{"formula": "Ba3Rh3CuIr2Sn6", "sg": "F222", "xc": "DFT-r2SCAN", "E_f [eV/atom]": -0.54}